First-principles data

- tetragonal Hf4 Ir1 Ni1 (I422, No. 97): r²SCAN (remark: the magnetic order is undecided) net magnetization 0.08 μ_B/atom
- Ni4TiGeO8 (R3m): r2SCAN+U net magnetization 0.00 μ_B/atom
- orthorhombic C1 Y3 (Immm, No. 71): rev-vdW-DF2 net magnetization 0.00 μ_B/atom
- monoclinic Ba1 O5 Ti2 (C2, No. 5): r2SCAN+rVV10 net magnetization 0.00 μ_B/atom